DFT results

Task: estimate the HSE06 on r2SCAN geometries result for an In atom (bonded to 6 O at 2.05 to 2.46 Å) in amorphous InGaZnO_x (In/Ga/Zn molar ratio 3/1/1) (pristine, quenched model 5) (remark: such values missed their lab check, which had only other elements; a learned potential made the glass).
Answer: ¹¹⁵In quadrupolar coupling constant C_Q -363 MHz

Task: estimate the DFT (r2SCAN) result for an In atom (neighbours O at 2.10, 2.12, 2.17 and 2.32 Å; H at 1.77 Å; nearest metal In at 2.98 Å; 1.77 Å from the defect) at an O vacancy with one H 2.8 Å away (charge -1; as H on metal; the missing O was bonded to 3 In; the metals nearest to the vacant site are In at 1.4 Å, Zn at 2.0 Å, Zn at 2.4 Å, In at 2.5 Å and Zn at 3.2 Å) in amorphous ternary oxide containing indium and zinc in a mole ratio of 2 to 1 (remark: such values missed their lab check, which had only other elements; a learned potential made the glass; the structure isn't a minimum in HSE06; it may ionize in a larger cell; metals trap two of the electrons, and in HSE06 such forms are almost never as stable as charge +1).
Answer: ¹¹⁵In quadrupolar coupling constant C_Q -346 MHz and η$_Q$ 0.04

Task: estimate the DFT (r2SCAN) result for an In atom (bonded to 5 O; to 6 O without the defect; 2.75 Å from the defect) at interstitial H (charge -1; as a hydroxyl; nearest metals Ga at 2.4 Å, In at 2.5 Å, In at 2.7 Å, In at 2.7 Å and In at 2.8 Å) in amorphous ternary oxide containing indium and gallium in a mole ratio of 2 to 1 (remark: such values missed their lab check, which had only other elements; a learned potential made the glass; metals trap two of the electrons, and in HSE06 such forms are almost never as stable as charge +1).
Answer: ¹¹⁵In quadrupolar coupling constant C_Q 191 MHz and η$_Q$ 0.48

Task: estimate the LAK on r2SCAN geometries result for an In atom (bonded to 6 O; 3.56 Å from the defect) at an O vacancy holding two H (charge +2; as one H on metal and a hydroxyl; the missing O was bonded to 3 In; nearest metals In at 2.0 Å, In at 2.1 Å, In at 2.3 Å, Zn at 3.4 Å and In at 3.6 Å) in amorphous In-Zn oxide (In:Zn = 5:1) (remark: such values missed their lab check, which had only other elements; a learned potential made the glass).
Answer: ¹¹⁵In quadrupolar coupling constant C_Q -280 MHz

Q: What does DFT (r2SCAN) give for an In atom (bonded to 6 O; 3.97 Å from the defect) at an O vacancy (charge 0; the missing O was bonded to 1 In and 2 Ga; nearest metals In at 1.7 Å, Ga at 1.8 Å, Ga at 2.6 Å, Ga at 3.1 Å and In at 3.8 Å) in amorphous In-Ga-Zn oxide (In:Ga:Zn = 3:2:1) (remark: such values missed their lab check, which had only other elements; a learned potential made the glass)?
A: The ¹¹⁵In quadrupolar coupling constant C_Q is -131 MHz and the η$_Q$ is 0.89.

Q: What does DFT (r2SCAN) give for an In atom (bonded to 6 O; 3.92 Å from the defect) at interstitial H (charge -1; as H on metal; nearest metals Ga at 1.5 Å, Ga at 1.7 Å, Ga at 2.9 Å, In at 3.0 Å and In at 3.3 Å) in amorphous In-Ga oxide (In:Ga = 1:1) (remark: such values missed their lab check, which had only other elements; a learned potential made the glass; usually not the lowest form at this charge)?
A: The ¹¹⁵In quadrupolar coupling constant C_Q is 155 MHz and the η$_Q$ is 0.32.

Q: What does DFT (r2SCAN) give for an In atom (bonded to 5 O; to 6 O without the defect; 2.59 Å from the defect) at an O vacancy holding one H (charge +1; as H on metal; the missing O was bonded to 4 In; nearest metals In at 2.2 Å, In at 2.4 Å, In at 2.6 Å, In at 2.7 Å and Ga at 2.9 Å) in amorphous ternary oxide containing indium and gallium in a mole ratio of 3 to 1 (remark: such values missed their lab check, which had only other elements; a learned potential made the glass)?
A: The ¹¹⁵In quadrupolar coupling constant C_Q is 167 MHz and the η$_Q$ is 0.38.

Task: estimate the HSE06 on r2SCAN geometries result for an In atom (bonded to 5 O; 3.19 Å from the defect) at interstitial H (charge -1; as a hydroxyl; nearest metals Zn at 2.5 Å, Zn at 2.7 Å, In at 2.8 Å, Zn at 2.8 Å and In at 3.1 Å) in amorphous ternary oxide containing indium and zinc in a mole ratio of 1 to 2 (remark: such values missed their lab check, which had only other elements; a learned potential made the glass; it may ionize in a larger cell; metals trap two of the electrons, and in HSE06 such forms are almost never as stable as charge +1; includes a lasting rearrangement of the glass).
Answer: ¹¹⁵In quadrupolar coupling constant C_Q 193 MHz